[ωB97X-D3(BJ)] gaseous TiCl3(dmae), name: trichloro(2-dimethylaminoethoxo)titanium: Hirshfeld charge of the titanium atom = 0.43 e, least positive chlorine partial atomic charge (Hirshfeld) = -0.19 e, most positive Hirshfeld charge on a single Cl atom = -0.17 e, Hirshfeld charge on the 2-dimethylaminoethoxo ligand = 0.11 e